| Crystal | Symmetry | System | Method | Result |
|---|---|---|---|---|
| Co4Pd6Pt4Be | I4/mmm | double counting: fixed, bands: r2scan, kelvin: 600 | r²SCAN+DMFT at 600 K with a fixed double counting, paramagnetic | energy gap from paramagnetic DMFT 0.0 eV; largest long-lived local moment of the paramagnet along a single axis from dynamical mean-field theory 0.91 μB; maximum DMFT instantaneous local moment √⟨m_z²⟩ 1.66 μB |
| V9Cr3Ni4 | P-42m | double counting: fixed, bands: pbesol, kelvin: 600 | PBEsol+DMFT at 600 K with a fixed double counting, paramagnetic | energy gap from paramagnetic DMFT 0.0 eV; DMFT quasiparticle mass enhancement m*/mb 1.50; DMFT-calculated electronic heat capacity coefficient per f.u. 127.0 mJ/(mol K²); largest long-lived local moment of the paramagnet along a single axis from dynamical mean-field theory 0.87 μB; maximum DMFT instantaneous local moment √⟨m_z²⟩ 2.21 μB |